binary-encounter-Bethe (BEB) theory on G0W0 levels//ωB97X-D3(BJ) predicts that gaseous Ti(NMe2)4 (name: tetrakis(dimethylamido)titanium (TDMAT)) (remark: not checked against measurements) has a total electron-impact ionization cross section at the peak of 40.3 Å² and a position of the maximum in the electron ionisation cross-section of 72 eV.

binary-encounter-Bethe (BEB) theory on Hartree-Fock orbitals with an ωB97M-V threshold gives gaseous TeH(tBu) (name: (tert-butyl)hydridotellurium) (remark: this method missed its lab check) a total electron-impact ionization cross section at the peak of 16.2 Å².

binary-encounter-Bethe (BEB) theory on Hartree-Fock orbitals with an ωB97M-V threshold predicts that gaseous GaOF (name: fluorooxogallium) (remark: this method missed its lab check) has a total electron-impact ionization cross section at the peak of 5.48 Å².

binary-encounter-Bethe (BEB) theory on Hartree-Fock orbitals with an ωB97M-V threshold gives gaseous AsHCl2 (name: dichloroarsine) (remark: this method missed its lab check) a total electron-impact ionization cross section at the peak of 10.1 Å².

binary-encounter-Bethe (BEB) theory on Hartree-Fock orbitals with an ωB97M-V threshold predicts that gaseous AsO2Br (name: bromodioxoarsenic) (remark: this method missed its lab check) has a total electron-impact ionization cross section at the peak of 8.71 Å².

binary-encounter-Bethe (BEB) theory on G0W0 levels//ωB97X-D3(BJ) predicts that gaseous SiOFBr (name: bromofluorooxosilicon) (remark: this method missed its lab check) has a total electron-impact ionization cross section at the peak of 8.84 Å².

binary-encounter-Bethe (BEB) theory on G0W0 levels//ωB97X-D3(BJ) gives gaseous GeCl(OH)3 (name: chlorotrihydroxygermane) (remark: this method missed its lab check) a total electron-impact ionization cross section at the peak of 11.8 Å².

binary-encounter-Bethe (BEB) theory on Hartree-Fock orbitals with an ωB97M-V threshold gives gaseous Te(SiMe3)Cl (name: chloro(trimethylsilyl)tellurium) (remark: this method missed its lab check) a total electron-impact ionization cross section at the peak of 20.1 Å².

binary-encounter-Bethe (BEB) theory on Hartree-Fock orbitals with an ωB97M-V threshold predicts that gaseous GeCl3(OCH2CF3) (name: trichloro(2,2,2-trifluoroethoxy)germane) (remark: this method missed its lab check) has a total electron-impact ionization cross section at the peak of 18.1 Å².

binary-encounter-Bethe (BEB) theory on Hartree-Fock orbitals with an ωB97M-V threshold gives gaseous SbH2Br (name: bromodihydridoantimony) (remark: this method missed its lab check) a total electron-impact ionization cross section at the peak of 9.53 Å².

binary-encounter-Bethe (BEB) theory on G0W0 levels//ωB97X-D3(BJ) gives gaseous Pd(NH2)(acac) (name: (acetylacetonato)(amido)palladium) (remark: not checked against measurements) a total electron-impact ionization cross section at the peak of 25.6 Å² and a position of the maximum in the electron ionisation cross-section of 80 eV.

binary-encounter-Bethe (BEB) theory on G0W0 levels//ωB97X-D3(BJ) gives gaseous CrO2Cl (name: chlorodioxochromium) (remark: not checked against measurements) a total electron-impact ionization cross section at the peak of 9.29 Å² and a position of the maximum in the electron ionisation cross-section of 90 eV.

binary-encounter-Bethe (BEB) theory on G0W0 levels//ωB97X-D3(BJ) gives gaseous Zn(OtBu)2 (name: bis(tert-butoxo)zinc) (remark: this method missed its lab check) a total electron-impact ionization cross section at the peak of 29.0 Å².

binary-encounter-Bethe (BEB) theory on G0W0 levels//ωB97X-D3(BJ) predicts that gaseous GeEtCl (name: chloro(ethyl)germanium) (remark: this method missed its lab check) has a total electron-impact ionization cross section at the peak of 13.5 Å².

binary-encounter-Bethe (BEB) theory on Hartree-Fock orbitals with an ωB97M-V threshold gives gaseous PMe2Ph (name: dimethyl(phenyl)phosphine) (remark: this method missed its lab check) a total electron-impact ionization cross section at the peak of 21.9 Å².

binary-encounter-Bethe (BEB) theory on G0W0 levels//ωB97X-D3(BJ) gives gaseous BCl2Br (name: bromodichloroborane) (remark: this method missed its lab check) a total electron-impact ionization cross section at the peak of 12.3 Å².

binary-encounter-Bethe (BEB) theory on G0W0 levels//ωB97X-D3(BJ) predicts that gaseous SiMe2(NHtBu) (name: (tert-butylamido)dimethylsilicon) (remark: this method missed its lab check) has a total electron-impact ionization cross section at the peak of 24.7 Å².

binary-encounter-Bethe (BEB) theory on G0W0 levels//ωB97X-D3(BJ) gives gaseous RhClBr2 (name: dibromochlororhodium) (remark: not checked against measurements; a ground state's spin is unsure) a total electron-impact ionization cross section at the peak of 17.6 Å² and a position of the maximum in the electron ionisation cross-section of 68 eV.

binary-encounter-Bethe (BEB) theory on Hartree-Fock orbitals with an ωB97M-V threshold gives gaseous Si(OEt)2 (name: diethoxosilicon) (remark: this method missed its lab check) a total electron-impact ionization cross section at the peak of 16.2 Å².

binary-encounter-Bethe (BEB) theory on G0W0 levels//ωB97X-D3(BJ) gives gaseous Co(CO)2(NO)(N2) (name: dicarbonyl(dinitrogen)(nitrosyl)cobalt) (remark: not checked against measurements; spin-contaminated) a total electron-impact ionization cross section at the peak of 16.1 Å² and a position of the maximum in the electron ionisation cross-section of 100 eV.

binary-encounter-Bethe (BEB) theory on G0W0 levels//ωB97X-D3(BJ) predicts that gaseous IrF(CO)3 (name: tricarbonylfluoroiridium) (remark: not checked against measurements) has a total electron-impact ionization cross section at the peak of 16.1 Å² and a position of the maximum in the electron ionisation cross-section of 90 eV.

binary-encounter-Bethe (BEB) theory on Hartree-Fock orbitals with an ωB97M-V threshold gives gaseous PtMe2(PMe3) (name: dimethyl(trimethylphosphine)platinum) (remark: not checked against measurements) a total electron-impact ionization cross section at the peak of 25.2 Å² and a position of the maximum in the electron ionisation cross-section of 72 eV.

binary-encounter-Bethe (BEB) theory on Hartree-Fock orbitals with an ωB97M-V threshold gives gaseous Se(NMe2)2 (name: bis(dimethylamido)selenium) (remark: this method missed its lab check) a total electron-impact ionization cross section at the peak of 19.4 Å².

binary-encounter-Bethe (BEB) theory on G0W0 levels//ωB97X-D3(BJ) gives gaseous SiH2(nPr) (name: dihydrido(propyl)silicon) (remark: this method missed its lab check) a total electron-impact ionization cross section at the peak of 13.4 Å².

binary-encounter-Bethe (BEB) theory on G0W0 levels//ωB97X-D3(BJ) predicts that gaseous BHF (name: fluorohydridoboron) (remark: this method missed its lab check) has a total electron-impact ionization cross section at the peak of 3.38 Å².

binary-encounter-Bethe (BEB) theory on G0W0 levels//ωB97X-D3(BJ) gives gaseous RuH2F2 (name: difluorodihydridoruthenium) (remark: not checked against measurements) a total electron-impact ionization cross section at the peak of 8.51 Å² and a position of the maximum in the electron ionisation cross-section of 96 eV.

binary-encounter-Bethe (BEB) theory on Hartree-Fock orbitals with an ωB97M-V threshold gives gaseous SnCl3(O2CH) (name: trichloro(formato)tin) (remark: this method missed its lab check) a total electron-impact ionization cross section at the peak of 15.6 Å².

binary-encounter-Bethe (BEB) theory on G0W0 levels//ωB97X-D3(BJ) predicts that gaseous AlMe2(SiH3) (name: dimethyl(silyl)aluminium) (remark: this method missed its lab check) has a total electron-impact ionization cross section at the peak of 14.9 Å².

binary-encounter-Bethe (BEB) theory on G0W0 levels//ωB97X-D3(BJ) predicts that gaseous NH2I (name: iodoamine) (remark: this method missed its lab check) has a total electron-impact ionization cross section at the peak of 8.19 Å².

binary-encounter-Bethe (BEB) theory on G0W0 levels//ωB97X-D3(BJ) gives gaseous RuO2I (name: iododioxoruthenium) (remark: not checked against measurements) a total electron-impact ionization cross section at the peak of 12.7 Å² and a position of the maximum in the electron ionisation cross-section of 76 eV.

binary-encounter-Bethe (BEB) theory on G0W0 levels//ωB97X-D3(BJ) gives gaseous SnMe3Br (name: bromotrimethyltin) (remark: this method missed its lab check) a total electron-impact ionization cross section at the peak of 18.3 Å².

binary-encounter-Bethe (BEB) theory on G0W0 levels//ωB97X-D3(BJ) gives gaseous Ca(OH)2 (name: dihydroxocalcium) (remark: this method missed its lab check) a total electron-impact ionization cross section at the peak of 7.90 Å².